Calculated properties

r²SCAN+rVV10 run on slab model of the monoclinic ZrO2 (001) surface (P21/c, free-standing, 6 cation layers), 2×1 cell, bare, 1 Ba on Zr sites and 1 O vacancy per 54 Å² cell, dopants in the outermost cation layer (remark: this method missed its lab check; the doped film is only metastable with the dopants in the middle) finished: E_seg(Ba) from mid-film, negative when favorable = -2.906 eV per Ba